At the r2SCAN+rVV10 level, tetrakis(dimethylamido)hafnium adsorbed on a full inhibitor layer of chlorotrimethylsilane (bound by SiMe3Cl → SiC3H9* + Cl*; 2.0 per nm²), less one molecule per cell, on clean W(110) (slab cell with a surface area of 1.48 nm²) (remark: the inhibitors move aside, over an unknown barrier) shows a closest approach of the molecule's Hf to any surface W atom of 2.97 Å, a height of the precursor's Hf relative to the undisturbed layer's topmost non-H atom of -0.7 Å and a Bader charge of the adsorbate of -0.31 e.